Crystal  System  Method  Remark  Heat of reaction at 298 K (ΔH) [eV]
reaction Mo(N(CH3)2)4(g) + 8 O2(g) → Mo(s) + 8 CO2(g) + 12 H2(g) + 2 N2(g)  -  ωB97M-V with measured sublimation enthalpies  this method missed its lab check  -32.72
the reaction Ru(cod)(CO)3(g) + 8 HCOOH(g) → Ru(s) + 19 CO(g) + 14 H2(g)  cod: 1,5-cyclooctadiene  CCSD(T) with measured sublimation enthalpies  -  13.14
reaction Rh(C2H4)2(acac)(g) + 2 (CH3)3CNH2(g) → Rh(s) + 2 CH2CNH(g) + 2 CH2CO(g) + 9/2 C2H6(g)  acac: acetylacetonate  ωB97M-V with measured sublimation enthalpies  this method missed its lab check  3.49